Formula	Space group	Theory	Result
Sb3SnU2Zr3	P63/mcm	DFT (r2SCAN)	largest local moment 2.39 μB; μ0M 0.00 T; absolute spin polarisation at the Fermi level 0.0 %; energy advantage of parallel spin alignment over the best alternative arrangement -8.3 meV per magnetic atom
beta-BiI	-	DFT (r2SCAN)	high-frequency dielectric constant ε∞ 8.71